DFT results

Task: estimate the r2SCAN with HSE06 band edges result for S on O's site in monoclinic ZrO2 [P21/c] (on the 4e site with 3 Zr + 1 O neighbours at a mean 2.21 Å) (remark: a further charge may be stable; a charge may not be stable).
Answer: lowest value of q among the stable charge states -2 e

Task: estimate the r2SCAN with HSE06 band edges result for arsenic substituting for nitrogen (As_N) in monoclinic GaAl7N8 [Cm] (ordered alloy, 2a site coordinated by 3 Al and 1 Ga at an average distance of 1.91 Å) (remark: a further charge may be stable).
Answer: lowest value of q among the stable charge states 0.00 e

Task: estimate the DD-RSH-CAM result for Pd on W's site in 2H-WS2 [P63/mmc] (remark: a charge may not be stable).
Answer: lowest value of q among the stable charge states -2 e

Task: estimate the DD-RSH-CAM result for sulfur substituting for antimony (S_Sb) in cubic AlSb [F-43m] (remark: a charge may not be stable; this method missed its lab check).
Answer: lowest value of q among the stable charge states -1 e

Task: estimate the r2SCAN with HSE06 band edges result for a carbon interstitial (C_i) in diamond cubic Si (remark: a charge may not be stable; a lower state may be missing).
Answer: lowest value of q among the stable charge states -1 e

Task: estimate the DFT-HSE06 result for aluminum substituting for molybdenum (Al_Mo) in 3R-MoS2 (remark: a charge may not be stable; not checked against measurements).
Answer: lowest value of q among the stable charge states -3 e

Task: estimate the DD-RSH-CAM result for a fluorine interstitial (F_i) in rock salt MgO (remark: a lower state may be missing; a further charge may be stable; this method missed its lab check).
Answer: lowest value of q among the stable charge states -1 e

Task: estimate the DD-RSH-CAM result for Y on Ti's site in cubic SrTiO3 [Pm-3m] (remark: a lower state may be missing; a further charge may be stable; this method missed its lab check).
Answer: lowest value of q among the stable charge states -1 e